Calculations on an O atom (bonded to 2 In, 1 Ga and 1 Zn; 3.13 Å from the defect) at interstitial H (charge -1; as a hydroxyl; nearest metals Zn at 2.4 Å, Zn at 2.5 Å, In at 2.6 Å, In at 2.6 Å and In at 3.1 Å) in amorphous InGaZnO_x (In/Ga/Zn molar ratio 5/1/6) with r2SCAN (remark: not checked against measurements; a learned potential made the glass; it may ionize in a larger cell; metals trap two of the electrons, and in HSE06 such forms are almost never as stable as charge +1; includes a lasting rearrangement of the glass; without the cell's charged background, about 0.2 eV higher per unit of positive charge; with the core hole its sign may differ) yield an initial-state O 1s core-level binding energy shift relative to the O average in the defect-free film of 0.20 eV and an initial-state oxygen 1s core-electron binding energy minus that of the same atom without the defect of -0.34 eV.
Calculations on w-Al0.75Sc0.25N:La with La at 8.33% of cation sites ((0001) film, -3% epitaxial strain, one Al32Sc12La4N48 SQS supercell, single-domain state) with PBEsol (remark: not checked against measurements) yield a stiffness coefficient C11 of 273 GPa, a stiffness coefficient C12 of 160 GPa, a stiffness coefficient C13 of 119 GPa, a stiffness coefficient C33 of 252 GPa and a stiffness coefficient C44 of 59 GPa.
With r²SCAN+rVV10, we obtain for the perovskite modification of BaSnO3 (biaxially strained (111) film, ε = -2%, space group R-3m, pseudo-cubic frame with a ≤ b ≤ c) (remark: not checked against measurements) a cell parameter a of 4.084 Å, a lattice constant b of 4.084 Å, a c-axis length of 4.084 Å, a V_cell/Z of 68.08 Å3, a mean metal–anion–metal bridging angle between octahedra of 180.0 deg and a largest deviation of α, β or γ from 90° of 1.3 deg.
With r²SCAN+rVV10//rev-vdW-DF2, we obtain for the reaction Ru(Me-amd)2(CO)2* + O* → Ru(Me-amd)(CO)2* + CH3NC(CH3)(O)NCH3* on Ru(10-15) (Me-amd: N,N'-dimethylacetamidinate) (remark: this method puts whole depositions too far uphill) a ΔE_rxn (species adsorbed separately) of -0.32 eV.
With scalar-relativistic MP2, we obtain for an isolated pair of neutral Si and In atoms (lowest electronic state found, relative to the separate atoms) (remark: not checked against measurements) a two-body interaction energy at 1.2 Å separation of 45.26 eV, a two-body interaction energy at 1.3 Å separation of 29.97 eV, a two-body interaction energy at 1.4 Å separation of 19.87 eV, a two-body interaction energy at 1.5 Å separation of 13.12 eV, a two-body interaction energy at 1.6 Å separation of 8.144 eV and a two-body interaction energy at 1.8 Å separation of 2.492 eV.
Calculations on the gas-phase EI fragmentation pathway Sr(O2CH)2 + e⁻ → [Sr(O2CH)]⁺ + O2CH + 2e⁻ with B2GP-PLYP-D3(BJ)//ωB97X-D3(BJ) (remark: not checked against measurements) yield a thermochemical threshold E_th(0 K) of 10.93 eV.
Calculations on the reaction O-H* + SiHCl3 → O-SiHCl2* + HCl on methylated amorphous SiO2 with 2.8 × 10¹⁴ Si-CH3/cm² and 1.4 × 10¹⁴ OH/cm² (SiOCH model) (supercell area 1.45 nm², p_gas = 10 Pa) with transition-state theory on rev-vdW-DF2//r²SCAN+rVV10 (remark: this method missed its lab check on sticking probabilities; a higher saddle may lie on the way; one patch of a glass that a learned potential made; the slab may have a lower form) yield an activation energy for reaction out of the adsorbed state from the Arrhenius equation at 250 °C of 0.86 eV, a log10 of the forward rate constant from the adsorbed state (s⁻¹) at 250 °C of 2.9, a log10 of the reverse rate constant in s⁻¹ at 250 °C of 0.2 and a lg of the reactive collision probability at the surface at 250 °C of -9.7.
With ωB97M-V//r²SCAN+rVV10, we obtain for Ru(EtCp)2 adsorbed on hydroxylated wurtzite ZnO(10-10), with 3.0 terminal OH, 3.0 bridging OH and 3.0 H2O per nm² (intact molecule, surface coverage 0.75 nm^-2) (remark: not checked against measurements) an adsorption energy (negative if bound) of -0.98 eV.